{"compound": "NbYSe4", "space_group": "P2/m", "method": "PBE+D3(BJ)", "ΔHf [eV/atom]": -1.12}
{"compound": "Al2In4P3As3", "space_group": "Cm", "method": "PET-OMat-S (machine-learned potential)", "ΔHf [eV/atom]": -0.31}
{"compound": "ScGe (scandium monogermanide)", "space_group": "Cmcm", "method": "PET-OMat-S (machine-learned potential)", "ΔHf [eV/atom]": -0.83}
{"compound": "GaAl3Li4O8", "space_group": "C2", "method": "MACE-MPA-0 (machine-learned potential)", "ΔHf [eV/atom]": -2.69}
{"compound": "ordered TiGa0.5Al0.5", "space_group": "P4/mmm", "method": "DFT (PBEsol)", "remark": "doubtful: it includes the strain energy of another functional's geometry", "ΔHf [eV/atom]": -0.46}
{"compound": "Mg6SiSnGe", "space_group": "Imm2", "method": "MS2", "remark": "doubtful: it includes the strain energy of another functional's geometry", "ΔHf [eV/atom]": -0.19}
{"compound": "BiPdHf", "space_group": "I4mm", "method": "PET-OMat-S (machine-learned potential)", "ΔHf [eV/atom]": -0.32}
{"compound": "Pd3NiCo4Fe8", "space_group": "Pmm2", "method": "PET-OMat-S (machine-learned potential)", "ΔHf [eV/atom]": 0.02}
{"compound": "PtCs2Cl5F", "space_group": "I4mm", "method": "DFT-LDA", "ΔHf [eV/atom]": -1.88}
{"compound": "Zn3S2Se", "space_group": "Cm", "method": "PET-OMAD-S (machine-learned potential)", "ΔHf [eV/atom]": -0.77}
{"compound": "CdSiCS", "space_group": "P3m1", "method": "AM05", "remark": "doubtful: it includes the strain energy of another functional's geometry", "ΔHf [eV/atom]": 0.08}
{"compound": "Cd4MgZn3Se3Te5", "space_group": "Pm", "method": "DFT (PBEsol)", "ΔHf [eV/atom]": -0.51}